DFT results

formula  symmetry  method  bulk modulus [GPa]
SrLi2SiSSe3  Cm  MACE-MPA-0 (machine-learned potential)  42
KBiSe2  R3m  MACE-MPA-0+D3(BJ) (machine-learned potential)  38
LiMgCuSn  F-43m  DFT-LDA  71
Mg2YN  R-3m  HSE06 hybrid DFT  56
InMnSn  P4/nmm  HSE06 hybrid DFT  48
NbW3  P4/mmm  DFT-LDA  299
Ir2PdGe3  P4/mmm  DFT (PBEsol)  188
ordered Hg0.25Zn0.75Se0.5Te0.5  Pm  PET-OMat-S (machine-learned potential)  45
CaLa2Ru  P4/mmm  PET-OMat-S (machine-learned potential)  32
TiSiTa2C4  P2/m  PET-MAD-S 1.6 (machine-learned potential)  260
ordered Zn2Ga0.5Al0.5  Pmmm  PET-OMat-S (machine-learned potential)  61
In4NSb2As  Pmm2  DFT (PBEsol)  55
CdZrNi2  P4/mmm  GAM  102
Ag2AlInO4  C2/m  r2SCAN meta-GGA  145
ordered Rb2Te0.5Se0.5  P4/mmm  DFT (PBEsol)  14
LaZn3Si  P4mm  MACE-MPA-0 (machine-learned potential)  76